DFT results

compound & symmetry & case & theory & remark & result \\
\hline
lanthanum- and aluminum-doped Pca2_1 ZrO$_2$ with the two dopants on 3.12% and 3.12% of the cation sites respectively and 1.56% of the O sites vacant for charge compensation & - & fully relaxed (zero stress), one Zr$_{30}$LaAlO$_{63}$ SQS realization, single ferroelectric domain, Voigt axes 1 ∥ long lattice vector and 3 ∥ P counted from fluorite & DFT (PBEsol) & not checked against measurements & elastic constant C44 79 GPa; elastic constant C55 78 GPa; elastic constant C66 108 GPa \\
S substituting for Se in free-standing monolayer 1T-PtSe$_2$ & - & - & r2SCAN+rVV10 & - & most stable charge with Fermi level in mid gap 0.00 e \\
Nb$_5$Pt$_3$O & P6$_3$/mcm & at the r2SCAN equilibrium geometry & r2SCAN + spin-orbit coupling & - & ballistic conductance per area (across the (0001) plane) 0.462 ×10¹⁵ S/m²; ballistic conductance per area (across the (10-10) plane) 0.248 ×10¹⁵ S/m²; ballistic conductance per area (across the (11-20) plane) 0.249 ×10¹⁵ S/m²; ballistic conductance per area (across the (10-11) plane) 0.416 ×10¹⁵ S/m² \\
Cs–Os pair (neutral atoms, isolated) & - & lowest electronic state found, unrestricted calculation & scalar-relativistic r2SCAN & - & net number of unpaired spins (0.9 Å apart) 1; net number of unpaired spins (1 Å apart) 1; net number of unpaired spins (1.1 Å apart) 1; net number of unpaired spins (1.2 Å apart) 1; net number of unpaired spins (1.3 Å apart) 1; net number of unpaired spins (1.4 Å apart) 1 \\
MoO$_2$I + CH$_3$I abstraction channel of the gas-phase MoO$_2$I$_2$ + CH$_3$ reaction & - & - & PBE0-D3(BJ)//ωB97X-D3(BJ) & the same calculation in ωB97M-V missed its lab check on transition metals' reaction enthalpies & reaction enthalpy at 298 K 48.3 kJ/mol \\
diamond cubic Si & Fd-3m & interstitial C, charge -1, Cs symmetry, local vibrational mode: the 2nd highest of 2 & PBEsol at r2SCAN's lattice & - & harmonic wavenumber (64-site cell, one k-point) 819 cm-1 \\
bare Ru(0001) & - & tricarbonyl(2,3-dimethylbutadiene)ruthenium adsorbed on a full inhibitor layer of butylphosphonic acid (bound by BuPO3H2 → PC4H10O3* + ½ H2; 5.7 per nm²), less one molecule per cell,, 1.57 nm² cell & optB88-vdW//r2SCAN+rVV10 & not checked against measurements; the reference layer relaxed to a lower form & molecular adsorption energy (negative if bound) -0.62 eV \\
the reaction MoF6* → MoF5* + F* on Mo(111) & - & - & r2SCAN+rVV10//rev-vdW-DF2 & the same calculation in rev-vdW-DF2 missed its lab check; the saddle is mainly another motion than the bond's breaking; the top lies below the separated reactants or products & activation barrier from the adsorbed reactant -0.19 eV; energy of the transition state relative to the gas-phase reactant -4.26 eV \\
zinc(II) oxide & - & (N$_{\mathrm{O}}$–V$_{\mathrm{Zn}}$) defect complex, charge 0, spin 1/2, about C1 symmetry, nucleus: O with 4 Zn at 1.96 to 2.02 Å, 3.0 Å from the atom with the most spin & DD-PBE0 on HSE06 geometries & this charge is never the stable one & isotropic ¹⁷O hyperfine coupling a -13.3 MHz; axial ¹⁷O hyperfine coupling b (A∥ = a + 2b) -3.14 MHz; quadrupole coupling eQVzz/h of ¹⁷O -0.41 MHz; net spin on the atom (in its Voronoi cell) 0.018 electrons \\
atomic Cl adsorbed on β-Si3N4(0001) with 6.0 NH2 and 6.0 NH per nm² & - & coverage 0.67 per nm² & r2SCAN+rVV10 & not checked against measurements; a self-trapped state could be lower; the gap nearly closes, so it's sensitive to the cell and method & adsorption energy (negative if bound) -1.44 eV; adsorption energy (against half a free Cl2 molecule) -0.13 eV \\
Zn/F co-substituted rutile TiO$_2$ (1 Ti-site Zn and 2 O-site F per 8 f.u.) & - & stress-free C2/m cell, most stable ordering found, in the frame of the ideal rutile cell with a ≤ b & PBEsol on r2SCAN+rVV10 geometries & this method missed its lab check & optical permittivity along a 6.19; optical permittivity along b 6.19; optical permittivity along c 7.37 \\
aqueous cleavage of the Si-O bond of Si(OSi(OH)3)(OH)2-OSi(OH)3 (a cluster model of SiO2) by H3PO4 & - & 3 extra explicit H2O, [etchant] = 1 M, associative pathway & ωB97M-V/SMD//B3LYP-D4 & this method missed its lab check & gas-phase electronic part of the Gibbs energy barrier at 25 °C 10.6 kJ/mol; continuum solvation part of the Gibbs energy barrier at 25 °C -21.7 kJ/mol; zero-point part of the Gibbs energy barrier at 25 °C 9.5 kJ/mol; thermal enthalpy part of the Gibbs energy barrier at 25 °C -6.7 kJ/mol; entropic (-TΔS) part of the Gibbs energy barrier at 25 °C 71.6 kJ/mol \\